{"formula": "LuBiO₄", "sg": "C2/c", "xc": "DFT-r2SCAN", "Lu root mean square displacement (1D RMSD) at 298 K [Å]": 0.067, "Bi root mean square displacement (1D RMSD) at 298 K [Å]": 0.065, "O root mean square displacement (1D RMSD) at 298 K [Å]": 0.084}
{"formula": "NiPt₂Se₆", "sg": "C2/m", "xc": "r²SCAN+rVV10", "Ni root mean square displacement (1D RMSD) at 298 K [Å]": 0.086, "Pt root mean square displacement (1D RMSD) at 298 K [Å]": 0.080, "Se root mean square displacement (1D RMSD) at 298 K [Å]": 0.091}
{"formula": "Ba2Bi2O2Te3", "sg": "C2/m", "xc": "r²SCAN+rVV10", "Ba root mean square displacement (1D RMSD) at 298 K [Å]": 0.106, "Bi root mean square displacement (1D RMSD) at 298 K [Å]": 0.106, "O root mean square displacement (1D RMSD) at 298 K [Å]": 0.109, "Te root mean square displacement (1D RMSD) at 298 K [Å]": 0.116}
{"formula": "cubic perovskite TlCoF₃", "xc": "r²SCAN+U", "Tl root mean square displacement (1D RMSD) at 298 K [Å]": 0.117, "Co root mean square displacement (1D RMSD) at 298 K [Å]": 0.078, "F root mean square displacement (1D RMSD) at 298 K [Å]": 0.115}
{"formula": "BiZrO4", "sg": "P-1", "xc": "DFT-r2SCAN", "Bi root mean square displacement (1D RMSD) at 298 K [Å]": 0.072, "Zr root mean square displacement (1D RMSD) at 298 K [Å]": 0.069, "O root mean square displacement (1D RMSD) at 298 K [Å]": 0.089}
{"formula": "ZnMnF6", "sg": "R-3", "xc": "r²SCAN+U", "Zn root mean square displacement (1D RMSD) at 298 K [Å]": 0.089, "Mn root mean square displacement (1D RMSD) at 298 K [Å]": 0.077, "F root mean square displacement (1D RMSD) at 298 K [Å]": 0.109}
{"formula": "BaSc₂(P₂O₇)₂", "sg": "P-1", "xc": "DFT-r2SCAN", "Ba root mean square displacement (1D RMSD) at 298 K [Å]": 0.121, "Sc root mean square displacement (1D RMSD) at 298 K [Å]": 0.075, "P root mean square displacement (1D RMSD) at 298 K [Å]": 0.076, "O root mean square displacement (1D RMSD) at 298 K [Å]": 0.099}
{"formula": "RbAg₃S₂", "sg": "C2/m", "xc": "DFT-r2SCAN", "Rb root mean square displacement (1D RMSD) at 298 K [Å]": 0.157, "Ag root mean square displacement (1D RMSD) at 298 K [Å]": 0.172, "S root mean square displacement (1D RMSD) at 298 K [Å]": 0.138}
{"formula": "InAsS₃", "sg": "Pnma", "xc": "r²SCAN+rVV10", "In root mean square displacement (1D RMSD) at 298 K [Å]": 0.122, "As root mean square displacement (1D RMSD) at 298 K [Å]": 0.134, "S root mean square displacement (1D RMSD) at 298 K [Å]": 0.123}
{"formula": "MgMnO₃ ilmenite", "xc": "r²SCAN+U", "Mg root mean square displacement (1D RMSD) at 298 K [Å]": 0.068, "Mn root mean square displacement (1D RMSD) at 298 K [Å]": 0.052, "O root mean square displacement (1D RMSD) at 298 K [Å]": 0.066}
{"formula": "Lu6RuO12", "sg": "R-3", "xc": "DFT-r2SCAN", "Lu root mean square displacement (1D RMSD) at 298 K [Å]": 0.067, "Ru root mean square displacement (1D RMSD) at 298 K [Å]": 0.055, "O root mean square displacement (1D RMSD) at 298 K [Å]": 0.079}
{"formula": "Fe₃Al₂B₂", "sg": "Cmmm", "xc": "DFT-r2SCAN", "Fe root mean square displacement (1D RMSD) at 298 K [Å]": 0.059, "Al root mean square displacement (1D RMSD) at 298 K [Å]": 0.068, "B root mean square displacement (1D RMSD) at 298 K [Å]": 0.064}